Calculated properties

[MS0] Ti3Nb3Ta2C6 (Pm) (remark: doubtful: it includes the strain energy of another functional's geometry): formation energy from the elements = -0.63 eV per atom
[HSE06] monoclinic NaGaAs (C2/m): formation energy from the elements = -0.47 eV per atom
[SevenNet-l3i5 (machine-learned potential)] hexagonal TiNbAlN (P6̄m2): formation energy from the elements = -1.01 eV per atom
[PBEsol] orthorhombic La₃LuNi₄Sn₂ (Amm2): formation energy from the elements = -0.55 eV per atom
[PBEsol] orthorhombic CsTl₄I₅ (Immm): formation energy from the elements = -0.92 eV per atom
[r2SCAN] monoclinic Pd₈Al₂Sb (C2/m): formation energy from the elements = -0.60 eV per atom
[PBEsol] tetragonal Ru₄Au₅ (I4/mmm): formation energy from the elements = 0.30 eV per atom
[HSE06] TaRuRhGe (I-4m2) (remark: doubtful: it includes the strain energy of another functional's geometry): formation energy from the elements = -0.67 eV per atom
[LDA] SrAgCu2 (R3m) (remark: doubtful: it includes the strain energy of another functional's geometry): formation energy from the elements = 0.01 eV per atom
[RPA@r2SCAN] cubic SrCaRuH₆ (F4̄3m): formation energy from the elements = -0.62 eV per atom
[LDA] triclinic RbCdSbBr₃Cl₃ (P1) (remark: doubtful: it includes the strain energy of another functional's geometry): formation energy from the elements = -1.28 eV per atom
[MS-PBEl] hexagonal Nb₆CuP₂ (P6̄2m): formation energy from the elements = -0.44 eV per atom